Calculated properties

At the rev-vdW-DF2 level, Ga$_6$As$_5$N (P31m, no. 157) (remark: doubtful: it includes the strain energy of another functional's geometry) shows a formation energy of -0.3 eV per atom.
At the LDA level, a 2D form of GeSb$_2$SeTe$_3$ (R3m, no. 160) (1L) (remark: doubtful: it includes the strain energy of another functional's geometry) shows a formation energy of -0.1 eV per atom.
According to PBEsol+D3(BJ), a 2D form of β-gallium monoselenide (P6$_3$/mmc, no. 194) (1L) has a formation energy of -0.5 eV per atom.
According to r2SCAN, In$_3$MgAg$_8$La$_4$ (Pm-3m, no. 221) has a formation energy of -0.4 eV per atom.
According to PBE, paraelectric LiNbO3 (R-3c) has a formation energy of -2.6 eV per atom. Experiment gives LiNbO3 (hexagonal, R3c) a formation enthalpy of -1365.2 kJ/mol (298 K).
At the PBEsol level, NiCoSi$_2$ (P2$_1$, no. 4) shows a formation energy of -0.6 eV per atom.
At the PBEsol level, Pt$_3$CoHf$_2$Si$_4$ (Cm, no. 8) shows a formation energy of -0.8 eV per atom.
According to PBEsol, BaAl5O9 (P63/mmc) (remark: doubtful: it includes the strain energy of another functional's geometry) has a formation energy of -3.0 eV per atom.
According to SevenNet-l3i5 (machine-learned potential), Cu$_2$Ni (Fm-3m, no. 225) has a formation energy of 0.4 eV per atom.
At the PBEsol level, manganese monoarsenide (Pnma, no. 62) shows a formation energy of -0.3 eV per atom. When MnAs (kaneite, P63/mmc) is measured, the formation enthalpy is -57.3 kJ/mol (single crystal, 298.15 K).
According to PET-MAD-S 1.6+D3(BJ) (machine-learned potential), HgCd$_3$Se$_3$S (Pm, no. 6) has a formation energy of -0.6 eV per atom.
According to MACE-MPA-0 (machine-learned potential), TiPI (P3m1) (remark: doubtful: it includes the strain energy of another functional's geometry) has a formation energy of -0.6 eV per atom.